Calculated properties

Q: What does HSE06 give for Y on Zr's site next to interstitial H in monoclinic ZrO2 [P21/c] (charge -1, spin 1/2, about C1 symmetry, nucleus: Zr with 7 O at 2.14 to 2.26 Å and 1 H at 2.35 Å, with the most spin) (remark: not checked against measurements; this charge is never the stable one; the sign means little, as η is near 1)?
A: The quadrupole coupling eQVzz/h of ⁹¹Zr is 10.9 MHz and the field-gradient asymmetry η is 0.90.

Q: What does r2SCAN+rVV10 give for tetragonal (P42/nmc) HfO2 with Y on 6.25% of the cation sites and W on 3.12% of the cation sites (stress-free, one quasi-random Hf29Y2WO64 cell) (remark: this method missed its lab check)?
A: The energy relative to the polar Pca21 phase is 50.2 meV per formula unit.

Task: estimate the HSE06 result for a Hg_Si center in quartz (O2Si) [P3221] (charge +1, spin 3/2, about C1 symmetry, nucleus: O with 1 Si at 1.67 Å, with the most spin, mean of 2 alike) (remark: a lower, rearranged state exists; the ground state is unsure).
Answer: principal ¹⁷O hyperfine value (smallest in size) 28.4 MHz, principal ¹⁷O hyperfine value (middle in size) 29.8 MHz, principal ¹⁷O hyperfine value (largest in size) -101 MHz and core-polarization part of the isotropic ¹⁷O hyperfine coupling 37.2 MHz

Q: What does r2SCAN give for vacancy-mediated Be diffusion in orthorhombic Si2Zr [Cmcm] (on Si's site, paired with a vacancy of Si, axes c < a < b) (remark: this method missed its lab check)?
A: The activation energy of diffusion at a fixed vacancy concentration is 1.62 eV.

Task: estimate the LAK on r2SCAN geometries result for an In atom (bonded to 5 O and 1 H; to 6 O without the defect; 1.86 Å from the defect) at an O vacancy holding one H (charge +1; as H on metal; the missing O was bonded to 2 In and 2 Ga; nearest metals In at 1.9 Å, Ga at 2.0 Å, In at 2.1 Å, Ga at 2.9 Å and Ga at 3.6 Å) in a-InGaO (In:Ga = 2:1) (remark: such values missed their lab check, which had only other elements; a learned potential made the glass; includes a lasting rearrangement of the glass).
Answer: quadrupole coupling C_Q of ¹¹⁵In 147 MHz

Task: estimate the HSE06//r2SCAN+rVV10 result for the reaction I(g) → I(surface) on Si(111) slab with I surface coverage of 7.8 atoms per square nanometre, built from the bare (2×2) surface with adatoms and rest atoms (1.53 nm² cell) (remark: r2SCAN+rVV10 missed its lab check on metals; a rebuilt layer, which a real surface needn't reach).
Answer: mean reaction energy (from zero up to this coverage) -2.49 eV

Task: estimate the DD-PBE0 on HSE06 geometries result for an Os_Ga center in α-GaN (charge +2, spin 1/2, about Cs symmetry, nucleus: Ga with 4 N at 1.92 to 2.01 Å, 3.19 Å from the atom with the most spin) (remark: the isotropic part lacks core polarization).
Answer: isotropic ⁶⁹Ga hyperfine coupling a -7.90 MHz and axial ⁶⁹Ga hyperfine coupling b (A∥ = a + 2b) -0.40 MHz

Q: What does RPBE on rescaled r2SCAN geometries give for an extra F atom in amorphous W2C (mean over cells, without zero-point energy) (remark: not checked against measurements; the glass itself settled at a site, which makes this unsure; a most stable site has a host atom moved to another place, and a lower one may have been missed; the search's rougher settings may have chosen the wrong site or path; a learned potential made the glass)?
A: The solution energy at the most stable site (per atom, from F2 gas) is -1.43 eV.